Calculated properties

At the DFT-PBEsol level, the neutral Mg_Hf defect in rhombohedral MgY2HfO6 (space group R3, #146) (supercell of 40 atoms) shows a total magnetic moment per cell of 2 Bohr magnetons and a maximum spin magnetic moment on a single atom of 0.196 Bohr magnetons.